Computed values

Task: estimate the DFT-LDA result for a neutral Mg vacancy in CdI2-type MgI2 in P-3m1 (27-atom cell, I-rich) (remark: doubtful: it includes the strain energy of another functional's geometry).
Answer: formation energy -0.06 eV

Q: What does r2SCAN meta-GGA give for a neutral S vacancy in a sheet of WSSe (36-atom cell, from the pure elements)?
A: The formation energy is 3.32 eV.